According to r2SCAN, CuMgPtO₄ (space group Imma, no. 74) has a cohesive energy Ec including the spin-orbit interaction of 4.47 eV/atom.